First-principles data

orthorhombic AgLiGeO₃ (P2₁2₁2₁, No. 19) / HSE06 (remark: doubtful: the cell and its end members may not have kept one structure) / ΔH_mix relative to Ag₂GeO₃ (P212121) and Li₂GeO₃ (P212121) -13.78 meV atom⁻¹